Calculated properties

## diamond-cubic germanium, substitutional N adjacent to O at an interstitial site, Cs-symmetric defect with net charge +1, using measured cell parameters
r²SCAN results
average O–Ge bond length (2 bonds of the defect O, 64-site supercell, single k-point): 1.774 Å
average N–Ge bond length (2 bonds of the defect N, 64-site supercell, single k-point): 2.045 Å
net spin magnetic moment: 0 μB